DFT-HSE06 predicts that CsNaMg2As2 [P4mm] (on the lattice of CsNaMg2P2) has a theoretical smallest direct gap of 1.615 eV.